DFT results

low-cristobalite SiO2(101) (single-silanol coverage: 4.9 nm⁻²), band of the bend of OH bonded to Si (mixed with the Si-O stretch of OH bonded to Si; motion of the slab's own bonds; the 5th highest in wavenumber of 6 such; one mode per cell) at the reacting site before the step Si-O-H* + HfCl4 → Si-O-HfCl3* + HCl (earlier: SiCl4 binds at O-H and loses Cl as HCl, then H2O replaces the grafted group's Cl with OH, releasing HCl (three times)), simulation cell of 1.6 nm² / rev-vdW-DF2 (remark: such values missed their lab check in r2SCAN+rVV10) / band position (harmonic approximation) 946 cm⁻¹